CsCaI3 (caesium calcium iodide) [#63], Se_I center (5-fold site), substituted fraction x = 1/18 by BEEF-vdW => net spin moment of the cell 1.002 μB, largest spin moment on one atom 0.489 μB
Ga4Al4Se7S [#156], neutral Se_Ga center (site 1 of 4), pure-element reservoirs, 48-atom supercell by HSE06+D3(BJ) (remark: doubtful: it includes the strain energy of another functional's geometry) => formation energy 2.7 eV